## C (space group Fd-3m), Ge on C's site at the Lomer edge dislocation, Burgers vector 1/2⟨110⟩, line along ⟨110⟩, glide plane (001), core structure: 5/7 ring, one defect per 10.1 Å of line
r2SCAN results
remark: this method missed its lab check in Si; the crystal between the cell's cores is strongly sheared
dislocation binding energy of the defect with charge 0, positive if attractive: 5.52 eV